DFT results

[DFT-r2SCAN] F7Li4Sc in P-1, (01-1) face: surface energy σ = 0.13 J/m2
[G₀W₀@r²SCAN (with r²SCAN's spin-orbit coupling added)] AlAsGa2Te3 in Cm: calculated minimum direct band gap (G0W0+SOC) = 1.07 eV, calculated minimum direct gap minus fundamental gap from G0W0 with spin-orbit coupling = 0.00 eV
[r²SCAN+rVV10] Nb3Te2 in I4/mmm: shear modulus G = 33 GPa, Young's modulus of elasticity = 84 GPa
[r²SCAN+rVV10] Al11NO15 in P1, (001) face: surface energy σ = 1.83 J/m2
[r²SCAN+U] Cl3CuMn in C2/c: crystal density = 3.48 g/cc, energy above the lowest-energy combination of other phases = 17 meV atom⁻¹
[DFT-r2SCAN] D03 AlCu3: cell volume per atom = 12.1 Å³ per atom
[r²SCAN+D4] BiGeLiTe3 in P3m1: magnetic moment = 0.00 μB/atom
[PBEsol+DMFT at 600 K with a fixed double counting, paramagnetic] Co7Mn in Im-3m, double counting: fixed, bands: pbesol, kelvin: 600: gap in the paramagnetic DMFT spectral function = 0.0 eV, largest long-lived local moment along one axis in paramagnetic DMFT = 3.32 Bohr magnetons, largest single-axis instantaneous local moment from dynamical mean-field theory = 3.53 Bohr magnetons
[DFT-r2SCAN] Ti4NbIn3 in Cmmm: compression modulus = 120 GPa
[diffusion Monte Carlo on cohesion (with LDA's fixed nodes, against r²SCAN)] As5Ba8H in I-4: DMC correction to E_coh = -0.15 eV per atom
[DFT-HSE06] KTeF5 in Pbcm: calculated band gap = 6.88 eV
[DFT-HSE06] CuInSTe in I2_12_12_1: ΔEf = -0.49 eV per atom